Computed values

tetragonal In$_2$MgNa [No. 129] by DFT-r2SCAN => magnetic moment per atom 0.00 μ_B/atom
hexagonal NaPSn [No. 186] by r2SCAN+rVV10 => computed lowest direct bandgap 1.62 eV
rhombohedral ordered GeTe$_{0.8}$Se$_{0.2}$ [No. 160], temperature: 300, doping: 20 by a constant relaxation time in r2SCAN with spin-orbit coupling => Seebeck coefficient at 300 K and an electron concentration of 10²⁰ cm⁻³ in the constant relaxation time approximation -91 μV/K, p-type Seebeck coefficient S (CRTA, p = 10²⁰ cm⁻³, T = 300 K) 90 μV/K
Ni2In-type strontium hydride by phonons at Γ and the response to a field (r2SCAN+rVV10) => AMSET input static dielectric constant ε$_0$ 20.5, effective polar-optical-phonon (POP) energy 106 meV